DFT results

At the r2SCAN+rVV10 level, the ligand transfer F* + B(NMe2)3 → NMe2* + BF(NMe2)2, which hands NMe2 to a top Li atom (originally bonded to 5 F) on LiF (100) (simulation cell with a 1.18 nm² cross-section parallel to the surface) (remark: this method missed its lab check on barriers; a lower path may exist; a surface atom is also pulled from its site; the saddle may be that of another motion) shows an E_a from the adsorbed state of 2.92 eV, an E_TS relative to the separated reactants of 2.37 eV and a reverse barrier height referenced to the adsorbed products of 0.08 eV. According to DFT-r2SCAN, an O atom (bonded to 1 In and 2 Ga; 3.49 Å from the defect) at an O vacancy (charge +2; the missing O was bonded to 3 Ga; nearest metals Ga at 1.9 Å, Ga at 2.1 Å, Ga at 2.4 Å, Ga at 3.3 Å and Ga at 3.3 Å) in In-Ga-Zn oxide (amorphous, 1:3:2 metal atomic ratio) (remark: not checked against measurements; a learned potential made the glass; includes a lasting rearrangement of the glass; without the cell's charged background, about 0.2 eV higher per unit of positive charge; with the core hole its sign may differ) has an O 1s binding energy shift without final-state effects, relative to the O average in the defect-free film of -0.28 eV and an O 1s BE shift (initial state only, same atom, defective minus pristine) of -0.33 eV. At the transition-state theory with Eckart tunneling on ωB97M-V//ωB97X-D3(BJ) level, the protolytic elimination of CH4 from WH(CH3)5 + H2 to form WH2(CH3)4 in the gas phase (remark: this method missed its lab check on rates) shows a log10(k_∞/cm³ molecule⁻¹ s⁻¹) at 100 °C of -17.2, a log10(k_∞/cm³ molecule⁻¹ s⁻¹) at 200 °C of -16.2, a log10(k_∞/cm³ molecule⁻¹ s⁻¹) at 300 °C of -15.6 and a log10(k_∞/cm³ molecule⁻¹ s⁻¹) at 400 °C of -15.1. At the DFT-HSE06 level, (V_N + F) near the interface of polar-oriented GaN with overlying Si3N4 (6.0 Å from the Si3N4/N-face GaN(000-1) interface (interface 2), on the GaN side) (remark: one site in one model) shows a net spin magnetic moment in charge state +2 of 0.00 μB, a length of the shortest bond formed by the F atom, with Ga, charge state +2 of 2.166 Å and an IAO partial charge on F (charge state +2) of -0.44 e. According to r2SCAN+rVV10//rev-vdW-DF2, SiCl4* → SiCl3* + Cl* on the Ni-terminated (100) surface of δ-Ni2Si (b < a < c setting) with 5.7 CO/nm² preadsorbed (1.05 nm² of surface per periodic cell) (remark: the same calculation in rev-vdW-DF2 missed its lab check on clean surfaces' barriers; the layer rearranges into a higher form than its reference, and a lower one may exist) has an energy barrier for the surface reaction from the adsorbed initial state of 0.66 eV. At the RPBE//rev-vdW-DF2 level, HCHO* → CH2* + O* on Ru(0001) precovered with 2.9 PF3/nm² (1.02 nm² of surface per periodic cell) shows an energy barrier for the surface reaction from the adsorbed initial state of 0.92 eV, an E_a of the reverse step, with the products adsorbed apart as the reference of 1.77 eV and a ΔE_TS relative to the clean surface (gas-phase reference for both) of 0.15 eV. At the optB88-vdW on rev-vdW-DF2 geometries level, an ordered monolayer of the alcohol C8H18O (R-OH → RO* + H*, R = octyl, H* on a surface anion) on bare (001)-oriented monoclinic ZrO2 surface (2.48 × 10¹⁴ molecules/cm², 2 per cell) (remark: not checked against measurements; the surface may rebuild to a lower form) shows a per-molecule reaction energy ΔE_r (from the uncoated surface and gaseous reactant, ΔE_r < 0 favorable) of -2.83 eV. At the r2SCAN with semicore states level, an O atom (bonded to 1 In, 1 Ga and 1 Zn at 1.85 to 2.10 Å) (the higher in coupling of 2 such) in In-Ga-Zn oxide (amorphous, 1:1:2 metal atomic ratio) (pristine, quenched model 7) (remark: such values missed their lab check; a learned potential made the glass) shows a ¹⁷O quadrupole coupling C_Q (eQV_zz/h) of 5.39 MHz. According to DFT-r2SCAN, the (Mg_Ti + Al_Ti) complex in rutile titanium dioxide (P4_2/mnm) (defect charge of -3) (remark: such values missed their lab check, which had only other elements) has a mean initial-state Ti 2p binding energy shift of 2 atoms at 3.1 Å from the defect centre, relative to the pristine crystal of -0.36 eV, an initial-state Ti 2p ΔBE referenced to the defect-free host (1 atom, distance to defect center 4.4 Å, algebraic minimum over 2 nonequivalent sites at that distance) of -0.25 eV and a Ti 2p BE(defective) − BE(pristine), initial state only, single atom, higher-valued of 2 kinds of site at 4.4 Å from the defect centre of -0.01 eV. According to r2SCAN+rVV10, the band of the bend of CH bonded to two C and Rh (mixed with the C-C stretch of CH bonded to two C and Rh; the 4th highest in wavenumber of 6 such; one mode per cell) at the reacting site after the step RuCp2 → Ru(C5H5)* + C5H5* on adsorbate-free Rh(111) (cell covering 1.0 square nanometres) (remark: not checked against measurements; the product may have lower forms) has a surface-normal component of the infrared intensity per cell of 0.0 km/mol. According to LAK on r2SCAN geometries, an In atom (neighbours O at 2.10, 2.13, 2.14, 2.22 and 2.24 Å; H at 1.97 Å; nearest metal In at 3.15 Å; 1.97 Å from the defect) at an O vacancy holding one H (charge +1; as H on metal; the missing O was bonded to 3 In; nearest metals In at 2.2 Å, In at 2.5 Å, In at 2.6 Å, In at 2.8 Å and Ga at 3.0 Å) in In-Ga-O in the amorphous phase (In:Ga at. ratio 3:1) (remark: such values missed their lab check, which had only other elements; a learned potential made the glass) has a quadrupole coupling constant C_Q of ¹¹⁵In of -87 MHz and an asymmetry parameter η of the electric field gradient tensor of 0.83. At the HISS + one-dimensional multiphonon theory with HSE06 coupling level, Sb_N in wurtzite aluminum nitride (spin-polarized, total moment 3 μB at charge state +3 and 2 μB at charge state +2) (remark: the spin is unsure; other routes probably dominate; the repulsion is overstated; such values missed their lab check badly, and real capture can be far faster) shows a direct nonradiative multiphonon hole capture cross section at room temperature, initial charge state +2 of 3.8e-23 cm². According to DFT-HSE06, the (O_i + H_i) complex in bixbyite indium oxide (μ_tot(q = +2) = 1 μB, μ_tot(q = +1) = 0 μB, q = +2 in a metastable atomic configuration) (remark: the pair isn't bound at some charges; the host also self-traps holes; such energies were too low in their lab check) has a vertical excitation energy from the VBM to the defect level, initial charge state +2 of 1.85 eV. At the DFT-r2SCAN level, Mg_Sn in rutile tin dioxide (spin-polarized, total moment 1 μB at charge state -1 and 0 μB at charge state -2) shows a mass-weighted lattice relaxation ΔQ between the -1 and -2 charge states of 0.82 amu^½ Å and a ΔR_max between charge states -1 and -2 of 0.02 Å. According to non-spin-polarized r2SCAN+rVV10//rev-vdW-DF2 in VASP, the surface reaction AlI3(a) → AlI2(a) + I(a) over Ni2Al3(10-11) (remark: the same calculation in rev-vdW-DF2 missed its lab check; these minima needn't be the lowest) has a forward reaction barrier relative to the local minimum directly before the TS of 0.323 eV and a reverse activation barrier from the local minimum immediately after the transition state of 0.191 eV. According to DFT-HSE06, Ir_i in beta-silicon nitride (P6_3/m) (charge +1, spin 1, about S6 symmetry, nucleus: N with 3 Si at 1.73 to 1.74 Å, 3.29 Å from the atom with the most spin, mean of 6 alike) has a ¹⁴N HFC principal value A_ii (lowest in magnitude) of -0.20 MHz, a principal component of A(¹⁴N) with the second-largest magnitude of -0.47 MHz, a largest-magnitude principal value of the ¹⁴N hyperfine tensor of -0.51 MHz and a core-polarization contribution to the ¹⁴N isotropic hyperfine coupling constant of 0.03 MHz. According to ωB97M-V//ωB97X-D3(BJ), the gas-phase oxidative addition Ir(hfac)(CO)2 + SiH2Cl2 → Ir(SiH2Cl)(hfac)Cl(CO)2 (hfac: hexafluoroacetylacetonate) (remark: this method missed its lab check on activation energies) has an enthalpic barrier at 298 K from infinitely separated reactants along the singlet reaction path of 84.1 kJ/mol. According to HSE06 on r2SCAN geometries, a Ga atom (neighbours O at 1.82, 1.82 and 1.94 Å; H at 1.63 Å; nearest metal In at 3.10 Å; 1.63 Å from the defect) at an O vacancy holding one H (charge +1; as H on metal; the missing O was bonded to 1 In and 2 Ga; nearest metals Ga at 1.7 Å, Ga at 2.2 Å, In at 2.3 Å, In at 3.0 Å and Zn at 3.4 Å) in In-Ga-Zn oxide (amorphous, 2:1:1 metal atomic ratio) (remark: such values missed their lab check; a learned potential made the glass; the sign means little, as η is near 1) has a quadrupole interaction constant C_Q of the ⁷¹Ga nucleus of -21.3 MHz and an asymmetry parameter η of the electric field gradient tensor of 0.90. According to DFT-r2SCAN, a Ga atom (bonded to 4 O; 3.78 Å from the defect) at interstitial H (charge -1; as H on metal; nearest metals In at 1.9 Å, In at 2.0 Å, Ga at 2.7 Å, In at 3.1 Å and Zn at 3.2 Å) in In-Ga-Zn oxide (amorphous, 2:3:1 metal atomic ratio) (remark: such values missed their lab check; a learned potential made the glass; usually not the lowest form at this charge; includes a lasting rearrangement of the glass; the sign means little, as η is near 1) has a quadrupole interaction constant C_Q of the ⁷¹Ga nucleus of -14.3 MHz and an asymmetry parameter η of the electric field gradient tensor of 0.92. According to DFT-r2SCAN, an O atom (bonded to 1 In and 2 Ga; 2.93 Å from the defect) at an O vacancy holding one H (charge +1; as H on metal; the missing O was bonded to 1 In and 2 Ga; nearest metals Ga at 1.9 Å, Ga at 2.1 Å, In at 2.2 Å, Ga at 3.6 Å and Ga at 3.6 Å) in amorphous In-Ga oxide (In:Ga = 1:5) (remark: not checked against measurements; a learned potential made the glass; without the cell's charged background, about 0.2 eV higher per unit of positive charge; with the core hole its sign may differ) has an O 1s binding energy shift without final-state effects, relative to the O average in the defect-free film of -0.07 eV and an O 1s BE shift (initial state only, same atom, defective minus pristine) of 0.28 eV. At the harmonic transition-state theory on r2SCAN+rVV10//rev-vdW-DF2 level, the reaction H2O2* + Cl* → OOH* + HCl* on Co(0001) (remark: the same calculation in rev-vdW-DF2 missed its lab check on barriers; only an estimate, as no saddle converged; a reactant or product has no intact minimum) shows a base-10 logarithm of the per-site forward rate constant in s⁻¹ at 200 °C and unit coverages of 0.6, a base-10 logarithm of the per-site forward rate constant in s⁻¹ at 300 °C and unit coverages of 2.8 and a base-10 logarithm of the per-site forward rate constant in s⁻¹ at 400 °C and unit coverages of 4.3. According to r2SCAN+rVV10 on rescaled rev-vdW-DF2 geometries, a single Rh_Al defect 4.0 Å beneath the Al-terminated Al3Ta(110) surface (remark: the same calculation in rev-vdW-DF2 missed its lab check on pure metals) has a formation energy of substitutional Rh on the Al site (referenced to the elemental solids) of 0.90 eV. According to r2SCAN+rVV10, one H2 molecule in SiN:H (Si-rich, amorphous, H content 13 at.%, model Si52N56H16) (at one cell's bottleneck, in a ring of 9 Si and 5 N atoms, centred 1.3 Å from the nearest atom of the undisturbed glass, closest contact H to H 1.91 Å, at the transition state) (remark: the glass is a bond-switching model) has a total Bader charge of the molecule of -0.04 e, an intramolecular bond length of 0.745 Å, a maximum host-atom displacement of 1.26 Å and a glass deformation energy E_def of 0.45 eV. According to PBE0-D3(BJ)//ωB97X-D3(BJ), the gas-phase abstraction Ru(chd)(CO)3 + O → Ru(cyclo[CH2CHCHCHCHCH])(CO)3 + OH (chd: 1,3-cyclohexadiene) (remark: the same calculation in ωB97M-V missed its lab check on transition metals' reaction enthalpies) has an enthalpy change from reactants to products at 298 K of -70.0 kJ/mol.